Calculated properties

NiRh$_{2}$ZrO$_{6}$ (space group #146) was studied in r2SCAN, where its E$_{f}$ equals -1.72 eV atom⁻¹.